{"compound": "B for Si in plane 3 (site 1, with 4 Si as neighbours) at a contact of amorphous Ti0.50Si0.50 on Si, sample 19", "method": "r2SCAN (our DFT code, unrelaxed)", "segregation energy from the bulk [eV]": -0.575, "shift of the electron barrier [eV]": 0.456}
{"compound": "Ga dopant occupying Si site 1 in layer 3 of an amorphous Ti0.50(Si,Ge)0.50 contact to Si0.5Ge0.5 (3 Ge and 1 Si nearest neighbors, sample 17)", "method": "r2SCAN", "volume added by the dopant [Å³]": -1.51, "energy left once the dopant is taken out [eV]": 0.00066, "volume change left once the dopant is taken out, in size [Å³]": 0.27}
{"compound": "oxygen on Co(0001), after 3 L of O2 at 350 K", "method": "kinetic Monte Carlo on r2SCAN (VASP)", "oxygen coverage [ML]": 0.09}
{"compound": "O2 on Ru(0001) at +2% strain, bare", "method": "PET-MAD (a learned potential)", "O2 dissociation barrier [eV]": 0.00, "O2 dissociative adsorption energy [eV]": -7.47}
{"compound": "O-covered Pt–Ir–Pt(111) surface", "method": "r2SCAN (our DFT code)", "O adsorption energy at 1/4 ML [eV]": -1.19, "change in work function at 1/4 ML [eV]": 0.45}
{"compound": "O-covered Re–Ir–Re(0001) surface", "method": "PET-MAD (a learned potential)", "O adsorption energy at 1/4 ML [eV]": -4.46, "O adsorption energy from 1/4 to 1/2 ML [eV]": -4.40, "O adsorption energy from 1/2 to 1 ML [eV]": -3.90, "upright O vibration at 1/4 ML [cm⁻¹]": 525}
{"compound": "interstitial Sb in the amorphous film of an a-Zr0.50Si0.50/Si contact (site 2, 4 Zr and 5 Si neighbors, sample 2)", "method": "a tunnelling model on r2SCAN (VASP, unrelaxed)", "log10 of the contact resistivity in Ω cm²": -9.16}
{"compound": "gallium diffusion via Si³⁺-O-Si⁴⁺ across site 2 (Si-O-Si bond angle of 125°) in model B of the +4.0%-strained SiO2/Si(001) interface", "method": "r2SCAN (CP2K, on a learned potential's structure, mesh: 2)", "formation energy relative to the atom in crystalline Si [eV]": 2.75, "energy change in the hop [eV]": -0.244}
{"compound": "single Be atom hopping along the O–Si⁴⁺–O linkage around site no. 9 (θ(Si–O–Si) = 137°, 151°) at the model B Si(001)–SiO2 interface subjected to +5.0% strain", "method": "r2SCAN (CP2K, on a learned potential's structure)", "energy change in the hop [eV]": -0.723, "migration barrier [eV]": 1.36}
{"compound": "C hopping along Si¹⁺-Si³⁺-NH(for O) at a Si(001)/SiO2 interface, model A (entry 48: Si-Si 2.38 Å, Si-O-Si 147°)", "method": "PET-MAD (a learned potential)", "energy change in the hop [eV]": 2.92, "migration barrier [eV]": 3.45}
{"compound": "Σ5(310) Cu grain boundary with S at interstitial site 1 and O at the loose substitutional site", "method": "r2SCAN", "segregation energy per defect [eV]": -1.00, "boundary energy [J/m²]": -0.622, "excess volume [Å]": 1.50, "specific resistance [fΩ m²]": 1.723}
{"compound": "a Σ3(111) grain boundary in Rh with S for its roomy atom and S for its tight atom, in a 2-fold cell", "method": "LDA (CP2K, unrelaxed, minimal basis)", "specific resistance [fΩ m²]": 0.4683}
{"compound": "Ge hopping along Si⁴⁺-S(for O)-Si⁴⁺ in amorphous SiO2, model G (across 21: Si-O-Si 130°)", "method": "PET-MAD (a learned potential)", "formation energy relative to the atom in crystalline Si [eV]": 3.62, "migration barrier [eV]": 0.661}
{"compound": "single As hop via Si⁰-Si²⁺-O (Si(111)/SiO2 interface, model A, entry #8, r(Si-Si) = 2.41 Å, θ(Si-O-Si) = 130°)", "method": "HSE06 (CP2K, on a learned potential's structure)", "formation energy relative to the atom in crystalline Si [eV]": 1.39, "energy change in the hop [eV]": 1.24}
{"compound": "As diffusion via Ge(Si³⁺ site)→NH(O site)→Si⁴⁺ in Si(111)/SiO2 interface model A (across 33, ∠Si–O–Si = 149°) at a strain of -2.5%", "method": "PET-MAD (a learned potential)", "formation energy relative to the atom in crystalline Si [eV]": 3.22, "energy change in the hop [eV]": 0.877}
{"compound": "Tl hopping along Si¹⁺-O-Si⁴⁺ at a Si(110)/SiO2 interface, model A (across 34: Si-O-Si 164°) at -7.5% strain", "method": "PET-MAD (a learned potential)", "formation energy relative to the atom in crystalline Si [eV]": 2.36, "energy change in the hop [eV]": 0.292}
{"compound": "atomic oxygen on a +3% strained Ir(111) surface", "method": "the mean of r2SCAN and BEEF-vdW", "O adsorption energy at 1/4 ML [eV]": -1.86, "O adsorption energy from 1/4 to 1/2 ML [eV]": -1.42, "O adsorption energy from 1/2 to 1 ML [eV]": -0.792, "change in work function at 1/4 ML [eV]": 0.06, "upright O vibration at 1/4 ML [cm⁻¹]": 428, "energy of swapping the top two layers under oxygen [eV/atom]": 0.00}
{"compound": "atomic oxygen on a +3% strained Nb(110) surface", "method": "the mean of r2SCAN and BEEF-vdW", "O adsorption energy at 1/4 ML [eV]": -4.98, "change in work function at 1/4 ML [eV]": -0.09, "upright O vibration at 1/4 ML [cm⁻¹]": 458, "energy of swapping the top two layers under oxygen [eV/atom]": 0.00}
{"compound": "C hopping along Si⁰-Ge(for Si¹⁺)-O at a Si(110)/SiO2 interface, model D (entry 35: Si-Si 2.38 Å, Si-O-Si 140°)", "method": "HSE06", "formation energy relative to the atom in crystalline Si [eV]": 0.924, "migration barrier [eV]": 2.43}
{"compound": "a Σ3(111) grain boundary in W with C in hole 1", "method": "r2SCAN (CP2K, on a learned potential's structure)", "specific resistance [fΩ m²]": 1.860}
{"compound": "O migration along Ge–CH2–Si⁴⁺ (Ge on the Si³⁺ site, CH2 on the O site) in amorphous SiO2 containing an oxygen vacancy (across bridge 38, Si–O–Si angle 148°)", "method": "HSE06 (CP2K, on relaxed structures, test path: True)", "energy change in the hop [eV]": -0.416, "migration barrier [eV]": 1.39}
{"compound": "In_Si at the a-Hf0.50Si0.50/Si contact (sample 4, plane 2, site 4, neighbours: 1 Hf, 4 Si)", "method": "PET-MAD (a learned potential, unrelaxed)", "segregation energy from the bulk [eV]": -1.18}
{"compound": "Al-for-Si substitution at plane 4, site 1 (4-fold coordinated by Si) in a-Co0.50Si0.50-on-Si contact sample 1", "method": "HSE06+SOC", "segregation energy from the bulk [eV]": -0.401, "shift of the electron barrier [eV]": 0.436}
{"compound": "Ga dopant occupying Si site 1 in layer 3 of an amorphous Ni0.50(Si,Ge)0.50 contact to Si0.5Ge0.5 (2 Ge and 2 Si nearest neighbors, sample 1)", "method": "PET-MAD (a learned potential, unrelaxed)", "segregation energy from the bulk [eV]": 0.0609}